formula	space group	case	theory	remark	result	observed
KGdIr$_{2}$S$_{6}$	P4/mmm	at a pressure of 4 GPa	r2SCAN	doubtful: the run may have ended in a false, metastable or unconverged electronic or spin state	electronic density of states near the Fermi level (within about 0.2 eV) 0.655 states/eV per atom; spin polarization around the Fermi energy 7.47 %	-
KLaSn$_{2}$O$_{6}$	Amm2	-	PBE	-	electron effective mass m* 0.19 m₀	-
CoPd	R$\bar{3}$m	-	PBEsol	-	magnetic moment per atom 1.09 μB per atom	CoPd (Fm-3m): saturation moment per atom = 1.16 μB (extrapolated to 0 K and infinite field, magnetic induction)
zirconium germanate	P2$_{1}$	-	rigid-ion Morse (force field)	doubtful: it relaxed to a cell whose proportions differ from the given one's by over 8%	minimum optical phonon frequency ω$_{min}$ at the Γ point (imaginary modes negative) 96.79 cm-1	-
LiCu$_{3}$Sn$_{2}$	P$\bar{3}$m1	-	AM05	-	electronic density of states near the Fermi level (within about 0.4 eV) 0.352 states/eV per atom	-
WVS3Se	P3m1, #156	-	optB88-vdW	-	electronic density of states near the Fermi level (within about 0.2 eV) 0.262 states/eV per atom; spin polarization around the Fermi energy -31.36 %; maximum spin magnetic moment on a single atom 0.751 Bohr magnetons	-
Zr$_{4}$PtZn	C2/m	-	PET-OMat-S (machine-learned potential)	-	G$_{VRH}$ 40.76 GPa; E$_{Hill}$ 109.0 GPa	-
ScCrGe$_{2}$	Cmcm	-	PBEsol	-	heat of formation -0.19 eV/atom	-
Pb2SbVO6	Amm2	-	MACE-MPA-0 (machine-learned potential)	without LO-TO splitting	top zone-centre optical mode 615 cm-1	-
ordered Hf$_{0.5}$Zr$_{0.5}$O$_{2}$	Pc	(001) plane strained biaxially by -0.5%	PBEsol	-	V/N 11.0 Å^3/atom	-
InAl$_{2}$AsBi$_{2}$	Cm	-	PBE	-	heat of formation -0.06 eV/atom	-
In3Au2AlSb6	C222	-	SevenNet-0 (machine-learned potential)	-	G$_{VRH}$ 8.03 GPa; E$_{Hill}$ 22.76 GPa; Poisson's ratio (Voigt–Reuss–Hill average) 0.417; polycrystalline longitudinal sound velocity 3.029 km s⁻¹; transverse acoustic velocity v$_{T}$ in polycrystalline form 1.141 km s⁻¹; Debye temperature from elastic constants 119.5 K	-